B3LYP-D4/C-PCM gives the first transition state in the aqueous cleavage of the Si-O bond of Si(OH)2F-OSiH3 (a cluster model of SiO2) by HF2⁻ (6 further explicit waters, etchant at 1 mol/L, associative path; at this point: Si-F forms) a Si–O_LG distance (LG: leaving group) of 1.625 Å, an imaginary frequency (absolute value) of 178 cm^-1, a d(Si–F) of the forming bond of 2.292 Å and a bond angle between the attacking and departing groups of 82 degrees.

B3LYP-D4/C-PCM gives the second intermediate in the aqueous cleavage of the Si-O bond of Si(NH2)2(OH)-OSiH3 (a cluster model of silicon oxynitride) by two HF (3 further explicit waters, etchant at 1 mol/L, its parts already together, associative path; at this point: adduct) a Si–O_LG distance (LG: leaving group) of 1.630 Å, an internuclear separation R(Si–F) of the new bond of 1.638 Å and an angle between the newly bound group and the leaving group at the reaction center of 116 degrees.

B3LYP-D4/C-PCM predicts that aqueous SiH(GeH3)2-OH (before any attack on the bond shown by the dash) has a Si–O_LG distance (LG: leaving group) of 1.675 Å.

B3LYP-D4/C-PCM predicts that the first intermediate in the aqueous cleavage of the Si-O bond of Si(OH)2-O in the ring Si(OH)2O(SiH2O)2 (a cluster model of strained SiO2) by H3PO4 with H3O⁺ (3 further explicit waters, etchant at 1 mol/L, its parts already together, associative path; at this point: adduct) has a Si–O_LG distance (LG: leaving group) of 1.669 Å.

B3LYP-D4/C-PCM gives the first transition state in the aqueous cleavage of the Si-O bond of Si(OH)3-OC(O)CH3 (a cluster model of deposited SiO2) by water (3 further explicit waters, in pure water, associative path; at this point: Si-O forms) a Si–O_LG distance (LG: leaving group) of 1.747 Å, an imaginary frequency (absolute value) of 127 cm^-1, a d(Si–O) of the forming bond of 2.241 Å and a bond angle between the attacking and departing groups of 177 degrees.

B3LYP-D4/C-PCM gives the second transition-state structure of H₂PO₄⁻-induced Si-O bond rupture in aqueous Si(CH₃)₂(OH)-OSiH₃ (low-k OSG cluster) (3 further explicit waters, etchant at 1 mol/L, associative path; at this point: H transfer) a Si–O_LG distance (LG: leaving group) of 1.808 Å and an imaginary frequency (absolute value) of 588 cm^-1.

B3LYP-D4/C-PCM predicts that the third intermediate in the aqueous cleavage of the Si-O bond of SiF3-OAl(OH)3⁻ (a cluster model of a silicate of Al) by HF with H3O⁺ (3 further explicit waters, etchant at 1 mol/L, its parts already together, associative path; at this point: adduct) has a Si–O_LG distance (LG: leaving group) of 1.805 Å.

B3LYP-D4/C-PCM predicts that the intermediate of water-driven cleavage of the Si-O linkage of the SiO₂ cluster model Si(OSiH₃)(OH)₂-OSiH₃ in the aqueous phase (1 further explicit water, in pure water, associative path; at this point: adduct) has a Si–O_LG distance (LG: leaving group) of 2.027 Å.

ωB97X-D3(BJ) predicts that SiH₂IOCH₃ + CH₃OH → SiH₂(OCH₃)₂ + HI (gas-phase protonolysis) has a new Si–O bond length in the first product of 1.64 Å, a Mayer bond index for the Si-O bond formed in the first product of 1.16, a Si Hirshfeld charge (first product) of 0.44 e, a H-I bond length in the second product (bond formed by the reaction) of 1.61 Å and a Mayer bond order (MBO) of the newly formed H–I bond in the second product of 0.99.

B3LYP-D4/C-PCM predicts that the first intermediate in the aqueous cleavage of the Si-O bond of Si(OSiH3)3-OH (a cluster model of SiO2) by HO2⁻ (keeping its O-O bond) (3 further explicit waters, etchant at 1 mol/L, associative path; at this point: adduct) has a Si–O_LG distance (LG: leaving group) of 1.663 Å.

B3LYP-D4/C-PCM predicts that the first intermediate in the aqueous cleavage of the Si-O bond of Si(CH3)2-O in the ring Si(CH3)2O(SiH2O) (a cluster model of a low-k organosilicate) by HF with H3O⁺ (3 further explicit waters, etchant at 1 mol/L, its parts already together, associative path; at this point: adduct) has a Si–O_LG distance (LG: leaving group) of 1.772 Å, an internuclear separation R(Si–F) of the new bond of 1.814 Å and an angle between the newly bound group and the leaving group at the reaction center of 86 degrees.

ωB97X-D3(BJ) gives the transition state of the gas-phase ligand exchange Pt(acac)2 + SiH(CH3)3 → PtH(acac) + Si(CH3)3(OC(CH3)(CHC(CH3)(O))) (singlet path, step 1 of 2; acac: acetylacetonate) a Si-O internuclear distance for the bond formed in going from reactants to products of 3.13 Å and a Mayer bond order of the Si–O bond formed in the reaction of 0.02.